Computed values

According to DFT-r2SCAN, CaPd₂Ga₃ (P6/mmm) has a mean atoms-in-molecules (AIM) basin volume for Ca of 13.8 Å³, a mean atoms-in-molecules (AIM) basin volume for Pd of 19.9 Å³ and a mean atoms-in-molecules (AIM) basin volume for Ga of 17.5 Å³.

At the DFT-r2SCAN level, YbBeH₄ (C2/c) shows a mean atoms-in-molecules (AIM) basin volume for Yb of 15.4 Å³, a mean atoms-in-molecules (AIM) basin volume for Be of 2.0 Å³ and a mean atoms-in-molecules (AIM) basin volume for H of 8.9 Å³.